Simulation summary

Q: What does r2SCAN+rVV10 give for pseudomorphic Ta on TiN(111), with a full layer of O in the places of the next N (remark: this method missed its lab check on wetting; an idealized termination)?
A: The energy per atom to add monolayer 1 from the unstrained bulk metal (negative if it wets) is 1.45 eV, the energy per atom to add monolayer 2 from the unstrained bulk metal is 0.00 eV, the energy per atom to add monolayer 3 from the unstrained bulk metal is 0.06 eV, the change in surface energy from the first monolayer, against the bulk metal is 3.02 J/m² and the binding energy per atom of the first monolayer against free atoms (positive if bound) is 6.85 eV.

Q: What does optB88-vdW//PBE0-D3(BJ) give for the gas-phase reaction Ni(acac)2 → Ni(acac)(CH3) + CH3C(O)CHCO (acac: acetylacetonate) (remark: not checked against measurements; a ground state's spin is unsure)?
A: The reaction enthalpy at 298 K is 314.1 kJ/mol.

Q: What does ωB97M-V//PBE0-D3(BJ) give for gaseous V(OH)4?
A: The ground-state spin multiplicity is 2.

Q: What does r2SCAN-D4//ωB97X-D3(BJ) give for the gas-phase protolysis MoO2F2 + CH3OH → MoO2(CH3O)F + HF (remark: the same calculation in ωB97M-V missed its lab check on transition metals' reaction enthalpies)?
A: The reaction enthalpy at 298 K is 6.3 kJ/mol.

Task: estimate the rev-vdW-DF2 result for a 5-atom Rh cluster on bare monoclinic HfO2(-111) (lowest form found, unreacted with the surface) (remark: the same calculation in r2SCAN+rVV10 missed its lab check; rests on an intact structure that is metastable against reacting with the surface).
Answer: binding energy per atom against isolated adatoms (positive if bound) 1.32 eV and energy to detach one atom as an isolated adatom 1.93 eV

Task: estimate the DFT (r2SCAN) result for an O atom (of a hydroxyl; neighbours Zn at 2.02 Å (which has 4 O), Zn at 2.09 Å (5 O), In at 2.17 Å (6 O); H at 0.996 Å; 1.0 Å from the defect) at interstitial H (charge +1; as a hydroxyl; nearest metals Zn at 2.4 Å, In at 2.6 Å, Zn at 2.6 Å, Ga at 2.7 Å and In at 2.8 Å) in amorphous 2:1:1 indium-gallium-zinc oxide (remark: not checked against measurements; a learned potential made the glass; includes a lasting rearrangement of the glass; without the cell's charged background, about 0.2 eV higher per unit of positive charge; with the core hole its sign may differ).
Answer: initial-state O 1s binding-energy shift (relative to its element's mean in the defect-free film) 0.54 eV and initial-state O 1s binding-energy shift (relative to the same atom without the defect) 0.58 eV

Task: estimate the r2SCAN+rVV10//rev-vdW-DF2 result for the reaction Al(N(CH3)2)* + H* → Al* + HN(CH3)2* on Al-terminated Al3Ta(110) (remark: the same calculation in rev-vdW-DF2 missed its lab check; a lower minimum lies just before the saddle).
Answer: activation barrier from the separately adsorbed reactants 1.09 eV

Q: What does r2SCAN-D4//ωB97X-D3(BJ) give for the gas-phase dissociative electron attachment e⁻ + SiHMe(OEt)2 → SiH(OEt)2 + CH3⁻ (remark: not checked against measurements)?
A: The thermochemical threshold energy at 0 K is 3.84 eV.

Q: What does B2GP-PLYP-D3(BJ)//ωB97X-D3(BJ) give for the gas-phase dissociative electron attachment e⁻ + C5Me5 → C9H12 (SMILES CC1=C(C)C(C)=C(C)[C]1) + CH3⁻ (parent molecule: pentamethylcyclopentadienyl radical) (remark: not checked against measurements)?
A: The thermochemical threshold energy at 0 K is 4.49 eV.

Task: estimate the ωB97M-V/C-PCM//B3LYP-D4 with no outer waters result for the aqueous equilibrium [MnCl(H2O)5]⁺ + Cl⁻ ⇌ [MnCl2(H2O)4] + H2O (remark: the same calculation in ωB97M-V/SMD missed its lab check).
Answer: log10 of the binding constant at 25 °C 5.0

Task: estimate the LC-ωPBE-D3(BJ)/SMD//B3LYP-D4 result for the aqueous HF + HCl etch step that breaks the Si-O bond of the SiO₂ model cluster SiF₃-OSi(OH)₃ (3 additional explicit water molecules, 1 M preassociated etchant, associative pathway) (remark: this method missed its lab check).
Answer: Gibbs energy of the fourth transition state relative to the separated reactants (Si-O breaks, 25 °C) 28.7 kJ/mol and Gibbs energy of the product complex relative to the separated reactants (25 °C) 23.4 kJ/mol

Task: estimate the transition-state theory on optB88-vdW//r2SCAN+rVV10 result for the reaction C2H3O2* → C2H3O* + O* at a full inhibitor layer of acetic acid (bound by AcOH → C2H3O2* + ½ H2; 7.4 per nm²) on bare W(110) slab (1.48 nm² surface unit cell) (remark: r2SCAN+rVV10 missed its lab check on layers' densities and losses; the products may lie far above their lowest places).
Answer: log10 of the reverse rate constant in s⁻¹ (250 °C) 11.7

Q: What does hybrid DFT (HSE06) give for wz-AlN:Be,Zr with 16.7% Be and 16.7% Zr as percentages of all cation sites (stress-free, Al₃₂Be₈Zr₈N₄₈ SQS supercell, one configuration) (remark: not checked against measurements)?
A: The lattice constant a is 3.175 Å and the lattice constant c is 4.894 Å.

Q: What does hybrid DFT (HSE06) give for orthorhombic intermetallic SrAu₂In₂ [Pnma, orthorhombic] (DFT-r2SCAN optimised structure, b0 < a0 < c0)?
A: The mean Fermi velocity is 6.86 ×10⁵ m/s.

Task: estimate the HSE06 + one-dimensional multiphonon theory result for a vacancy–H defect pair (V_{Zn}–Hᵢ) in monoclinic InGaZnO₄ (indium gallium zinc oxide) [P2/m, monoclinic] (ordered cations, spin moment of 1 μB in the +2 charge state and 0 μB in the +1 charge state) (remark: other routes probably dominate; depends on where the coupling is taken; such values missed their lab check badly, and real capture can be far faster).
Answer: direct multiphonon capture cross-section at 300 K (electron capture at charge +2) 2.8e-20 cm², direct multiphonon capture cross-section at 150 K (electron capture at charge +2) 1.3e-21 cm², direct multiphonon capture cross-section at 450 K (electron capture at charge +2) 3.2e-19 cm², direct multiphonon capture coefficient at 300 K (electron capture at charge +2) 6.5e-13 cm³/s and activation energy of the capture cross-section near 300 K (electron capture at charge +2) 0.15 eV

Q: What does ωB97M-V/SMD//B3LYP-D4 give for H₃PO₄-mediated Si–N bond cleavage in the Si(NH₂)₃-N(SiH₃)₂ cluster model of SiN_x in water (3 additional explicit water molecules, 1 M etchant, associative mechanism) (remark: this method missed its lab check)?
A: The Gibbs energy of the third intermediate relative to the separated reactants (adduct, 25 °C) is -22.6 kJ/mol, the Gibbs energy of the fourth transition state relative to the separated reactants (Si-O forms and H transfer, 25 °C) is -6.1 kJ/mol, the Gibbs energy of the fourth intermediate relative to the separated reactants (adduct, 25 °C) is -99.9 kJ/mol, the Gibbs energy of the fifth transition state relative to the separated reactants (2 H transfers, 25 °C) is -26.8 kJ/mol, the Gibbs energy of the fifth intermediate relative to the separated reactants (adduct, 25 °C) is -45.4 kJ/mol and the Gibbs energy of the sixth transition state relative to the separated reactants (Si-N breaks, 25 °C) is -35.6 kJ/mol.